Formula  Symmetry  System  Theory  Result
ZnPd  Pmmn, #59  -  r²SCAN+rVV10  DOS within ~0.2 eV of E$_F$ 0.301 states/eV per atom; Fermi-surface average of v$_F$ 8.646 10⁵ m/s
TiGe  P2$_1$3, #198  -  rev-vdW-DF2  DOS within ~0.2 eV of E$_F$ 0.993 states/eV per atom
ordered Pd$_2$In$_{0.5}$Ga$_{2.5}$  Cm, #8  [010], [100] shear strain component = +6.75%  SCAN  DOS within ~0.2 eV of E$_F$ 0.249 states/eV per atom
BeNa<sub>2</sub>GeO<sub>4</sub>  I-4  on the lattice of BeAg2GeO4  DFT-HSE06  theoretical E$_g$ (direct) 5.673 eV
Ag$_3$Au$_4$Pd  I4/mmm, #139  (001) biaxial strain, ε = +1.2%  DFT-HSE06  atomic volume 17.3 Å3/atom
Zn$_2$HgBeSe$_4$  R3m, #160  [0001] axis strained uniaxially by +2%  DFT-r2SCAN  unit cell dimension a 3.965 Å; c 40.66 Å; density ρ 5.905 g/cm3; average nearest-neighbor distance ⟨d$_{NN}$⟩ 2.412 Å; smallest first-neighbour distance of beryllium 2.236 Å; distance from beryllium to the furthest atom in its first coordination sphere 2.385 Å
Zr$_2$GeAsTe$_2$  P$\bar{4}$m2, #115  -  r²SCAN+D3(BJ)  reflectance (589 nm) 47.95 %; index of refraction at 589 nm 4.161; k at 589 nm 2.311; index of refraction at 193 nm 1.519; k at 193 nm 2.550
Cd$_2$Ge$_3$O$_8$  C2/m, #12  [100] axis strained uniaxially by +1.2%  CHGNet 0.3.0 (machine-learned potential)  atomic volume 12.0 Å3/atom
ScTaMoIr  F-43m  -  MS-B86bl  DOS within ~0.2 eV of E$_F$ 0.985 states/eV per atom; Fermi-surface average of v$_F$ 3.252 10⁵ m/s
L12 ScIr3  Pm-3m  at 2 GPa  HISS+SOC  incompressibility 290 GPa
SnGd$_4$PTe$_2$  Imma, #74  C2/m ordered phase, 62% dissimilar pairs  PET-OMat-S (machine-learned potential)  polycrystalline shear modulus in the Voigt-Reuss-Hill approximation 29.99 GPa; modulus of elasticity (Hill average) 76.29 GPa; ω$_{max}$(Γ) of the simulation cell 186.4 cm^-1; energy measured from that of the P2/m ordering with an unlike-pair fraction of 46% 65.17 meV atom⁻¹; Voigt-Reuss-Hill Poisson ratio ν$_{VRH}$ 0.272; polycrystalline P-wave velocity 3.606 km/s
Hg$_3$MnSe$_4$  P$\bar{4}$3m, #215  (111)-plane biaxial strain: +1%, cell clamped out of plane  r²SCAN+rVV10  DOS within ~0.2 eV of E$_F$ 0.037 states/eV per atom; spin polarisation in the vicinity of the Fermi level 87.43 %; largest local magnetic moment (spin contribution) 4.376 Bohr magnetons; ΔE vs. the undeformed cell 2.063 meV atom⁻¹; mean in-plane stress (negative in compression) 1.185 GPa